Computed values

crystal, space group, system, functional, remark, result, measured
nickel bromate, P21, temperature: 300, Boltzmann equation in the hybrid HSE06, -, HSE06 mean relative line width of the phonon modes at 300 K from the Peierls-Boltzmann equation 5.59 %; off-diagonal share of the lattice thermal conductivity at 300 K in an HSE06 BTE calculation 41.63 %, -
BaB6O10, P21, -, "r2SCAN with the gap of HSE06, with independent particles", -, largest principal value of the long-wavelength refractive index n∞ 1.73; WDD single-effective-oscillator energy Eo 15.4 eV, -
α-molybdenum diboride, P6/mmm, -, DFT (r2SCAN), -, "√⟨v_F²⟩ 6.96 10⁵ m/s; ħω_p,a 8.13 eV; ħω_p,b 8.13 eV; plasma frequency ωp along c 9.08 eV", -
Mg2SiO4, Fd-3m, temperature: 300, Boltzmann equation in r2SCAN, -, "orientationally averaged κ_lat at 300 K from r2SCAN 33.3 W m-1 K-1; κ_lat along the lowest-conductivity axis (T = 300 K, BTE, r²SCAN) 33.34 W m-1 K-1; κph anisotropy ratio (max/min, 300 K, r2SCAN-BTE) 1.00; mean ratio of phonon line width to phonon frequency at 300 K (DFT-BTE, r2SCAN) 0.79 %; relative coherence contribution to the lattice thermal conductivity at 300 K (BTE, r2SCAN) 1.95 %", "Mg2SiO4 (forsterite, Pnma): thermal conductivity 3.3 W/(m K) (ceramic)"
Os4AlSi3, P4/mmm, -, DFT-PBEsol, -, rigidity modulus 127 GPa; Young's modulus of elasticity 332 GPa, -
ZnV4O11, C2/m, (100) facet, DFT (r2SCAN), -, surface energy σ 0.30 J/m², -
LaCuO3, C2/m, -, r2SCAN+U, the magnetic order is undecided, largest atomic magnetic moment 0.26 μ_B; volume magnetization μ0M 0.08 T; magnitude of the spin polarisation of the Fermi-level density of states 74 %; E(lowest non-FM order) − E(FM) 3 meV per magnetic atom, -
tin(IV) fluoride, I4/mmm, -, r2SCAN+rVV10, -, "lattice thermal conductivity κa at 300 K from r2SCAN BTE calculations 8.03 W m-1 K-1; κph(300 K) parallel to b from the Peierls–Boltzmann equation at the r²SCAN level 8.03 W m-1 K-1; c-axis phonon thermal conductivity κph at T = 300 K (Boltzmann transport equation, r²SCAN meta-GGA) 2.15 W m-1 K-1; phonon mean free path at 50% cumulative lattice thermal conductivity at 300 K (BTE, r2SCAN) 11.6 nm; average lattice thermal conductivity κL at 300 K without isotope scattering (Boltzmann transport equation, r2SCAN) 6.10 W m-1 K-1; 4ph scattering rate Γ_4ph normalised by the total rate for heat-carrying modes at 300 K (BTE with r2SCAN force constants) 14.8 %", -
NaCaMgAlS4, Pc, -, DFT (r2SCAN), -, mean atomic volume 21.3 Å^3/atom, -
Sr15LaBi12Br4, Im-3m, -, "r2SCAN+rVV10, for the best-conducting or the mean polarisation", -, lowest plasmon energy (best-conducting or mean polarization) 1.52 eV, -
ordered Sn0.5Ge0.5Te, R3m, temperature: 300, r2SCAN+rVV10, -, "c-axis phonon thermal conductivity κph at T = 300 K (Boltzmann transport equation, r²SCAN meta-GGA) 1.39 W m-1 K-1", -
Bi4Rh4O13, F-43m, -, "r2SCAN, with independent particles", -, imaginary part of the film's refractive index at 248 nm 1.77; n_film(248 nm) 2.79, -
Hf3TaPbBi3, R3, -, DFT (r2SCAN), -, volumetric mass density 13.90 g cm⁻³; signed distance to the hull of all other phases (positive above) 162 meV atom⁻¹; atomisation energy per atom 4.62 eV atom⁻¹; DOS(EF) 0.37 per eV per atom, -
TiZnGe, Cmcm, -, DFT (r2SCAN), -, rigidity modulus 54 GPa; Young's modulus of elasticity 139 GPa, -
In2SnMoS2, R-3m, -, r2SCAN+rVV10, -, volumetric mass density 6.35 g cm⁻³; signed distance to the hull of all other phases (positive above) 39 meV atom⁻¹; atomisation energy per atom 3.95 eV atom⁻¹; DOS(EF) 0.35 per eV per atom, -
CaDyTiNbO4N2, Pc, -, DFT (r2SCAN), -, mean atomic volume 11.8 Å^3/atom, -